When the reaction SiH3Cl(g) → SiH2Cl* + H* (dissociative adsorption) at two bonded surface atoms (bare Si and bare Si) on otherwise H-terminated Si(110) (1.25 nm² cell) is calculated with transition-state theory on HSE06-D3(BJ)//r2SCAN+rVV10 with a ωB97M-V cluster correction (remark: r2SCAN+rVV10 missed its lab check on barriers), the log10 of the rate constant of crossing the barrier in s⁻¹ (from the adsorbed state, 800 °C) is 10.7 and the log10 of the rate constant of crossing the barrier in s⁻¹ (from the adsorbed state, 1000 °C) is 10.9.